DFT results

Na2O4SnSr (P-6m2, #187), +1.6% axial strain in the [0001] direction by GLLB-SC → calculated smallest valence-to-conduction band gap at the same k-point 2.538 eV
CdHgSe2 (P-4m2, #115) by r2SCANh → calculated smallest valence-to-conduction band gap at the same k-point 0.704 eV
HfLa4O14Ti3 (R-3m, #166), biaxially strained by -2.4% in the (0001) plane by DFT-PBE → calculated smallest valence-to-conduction band gap at the same k-point 2.967 eV
Mn2O6TiZr (R3, #146) by DFT-PBEsol → calculated smallest valence-to-conduction band gap at the same k-point 1.104 eV
Ge3N8Si3 (R3, #146), [0001] axis strained by +4.5%, remaining dimensions unchanged by DFT-PBEsol → calculated smallest valence-to-conduction band gap at the same k-point 2.382 eV
Ba2LaNbO6 (Pmm2) by DFT-PBEsol → calculated smallest valence-to-conduction band gap at the same k-point 2.788 eV
Ba3GeSe4 (Pm-3m, #221) by PBE0 → calculated smallest valence-to-conduction band gap at the same k-point 2.418 eV
HfTiW2O10 (Pmm2) by DFT (r2SCAN) → calculated smallest valence-to-conduction band gap at the same k-point 0.679 eV
Pb2SSe, sheet, +0.75% biaxial strain in its plane by PBE0@PBE → calculated smallest valence-to-conduction band gap at the same k-point 2.360 eV
Sr2PbTiO6 (P4mm) by hybrid DFT (HSE06) → calculated smallest valence-to-conduction band gap at the same k-point 2.768 eV
Cd2SSe (P3m1, #156), +1.5% axial strain in the [0001] direction by HSE06@PBE → calculated smallest valence-to-conduction band gap at the same k-point 1.411 eV
C5GeSi4 (P3m1, #156), biaxially strained by +0.5% in the (0001) plane by DFT-PBEsol → calculated smallest valence-to-conduction band gap at the same k-point 2.645 eV
C2Na2Pt (P-3m1, #164) by HSE06@PBE → calculated smallest valence-to-conduction band gap at the same k-point 1.103 eV
Ba2OPbSr (P4/mmm, #123), biaxially strained by +2.4% in the (001) plane by hybrid DFT (HSE06) → calculated smallest valence-to-conduction band gap at the same k-point 0.190 eV
LiOH (P4/nmm), +0.75% uniaxial strain along [100] by GW (G₀W₀@PBE) → calculated smallest valence-to-conduction band gap at the same k-point 7.472 eV
O2SnZn (Pmma, #51) by optB86b-vdW (remark: doubtful: the gap is so narrow that the bands may be crossed or inverted) → calculated smallest valence-to-conduction band gap at the same k-point 0.036 eV
LuBiAl2O6 (R3), +1.2% biaxial strain in the (0001) plane by mBJ → calculated smallest valence-to-conduction band gap at the same k-point 3.922 eV
O4SbSc (Cmmm, #65) by DFT-PBE → calculated smallest valence-to-conduction band gap at the same k-point 1.437 eV
C2Li3NaO6 (C2/m, #12), 12 GPa by HSE06@PBE → calculated smallest valence-to-conduction band gap at the same k-point 6.610 eV
CdO4S (Cmcm, #63), lattice fixed to that of NiSO4 by DFT (LDA) → calculated smallest valence-to-conduction band gap at the same k-point 4.235 eV
Al2LaLuO6 (P4/mmm, #123) by HSE06@PBE → calculated smallest valence-to-conduction band gap at the same k-point 5.424 eV
S3SeZn4 (P3m1, #156), +2% axial strain in the [11-20] direction by HSE06@PBE → calculated smallest valence-to-conduction band gap at the same k-point 2.642 eV
HgS4Zn3 (P-4m2, #115), biaxially strained by +1.2% in the (001) plane by DFT-PBE → calculated smallest valence-to-conduction band gap at the same k-point 1.218 eV
GaAl3PAs3 (Pm) by HSE06@PBE → calculated smallest valence-to-conduction band gap at the same k-point 2.030 eV